1. MoInO$_{4}$F [C2/m]: HSE lattice parameter along the a axis 9.218 angstrom, cell length b 7.093 angstrom, unit-cell parameter c 8.765 angstrom
2. CaLaPd4Ga2 [P-6m2]: HSE calculated E$_{gap}$ 0.00 eV